compound; symmetry; system; theory; result
Y₂H₂SeS₃; Pm, #6; +0.75% strain applied along the [010] axis; r²SCAN+D3(BJ); cell volume per atom 22 Å³/atom
AlTaTi; P6₃/mmc, #194; -; MS2; heat of formation -0.3 eV/atom
Bi₂ZnMg₂; P3m1, #156; -; rev-vdW-DF2; average DOS within approximately ±0.2 eV of the Fermi level 0.208 states/eV per atom
NaKRbP; P6₃mc, #186; -; HSE06; cell volume per atom 32 Å³/atom
CuCaSi₃; I4mm, #107; -; r²SCAN+SOC; cell volume per atom 17 Å³/atom
BiLuSr₂O₆; C2/m, #12; -; MS0; cell volume per atom 15 Å³/atom
Au₃YP; I4mm, #107; -; HSEsol+SOC; cell volume per atom 19 Å³/atom
Bi₂OS₂; P4/nmm, #129; -; rVV10; cell volume per atom 23 Å³/atom